Calculated properties

crystal; space group; theory; peak electromechanical coupling k² of the shear thickness mode [%]; maximum effective transverse piezoelectric stress constant of a clamped thin film [C/m²]; max. energy harvesting FoM [GPa]
chalcopyrite ZnGeN2; -; DFT (r2SCAN); 1.2; 0.40; 1.8
c-BN; -; DFT (r2SCAN); 3.1; 0.97; 15.2
Ge3P4; P-43m; DFT (r2SCAN); 0.9; 0.27; 0.53
Ba2MgSbAs; Cmc21; r2SCAN+rVV10 and r2SCAN; 18.0; 1.01; 6.6
CdBeTe2; I-42d; r2SCAN+rVV10 and r2SCAN; 0.1; 0.05; 0
Sm(HCO2)3; R3m; DFT (r2SCAN); 3.7; 0.38; 2.1
GdPtSb; F-43m; r2SCAN and HSE06; 1.3; 0.37; 0.87
BaRhTeO6; P312; r2SCAN and HSE06; 1.0; 0.33; 1.0
MgIn2Te2Se2; C2; r2SCAN+rVV10 and r2SCAN; 2.1; 0.22; 0.55
YSc3(BO3)4; R32; DFT (r2SCAN); 6.8; 1.07; 10.5
shortite Na2Ca2(CO3)3; -; DFT (r2SCAN); 0.6; 0.18; 0.55
Gd3ZnAlS7; P63; r2SCAN and HSE06; 4.9; 0.50; 1.9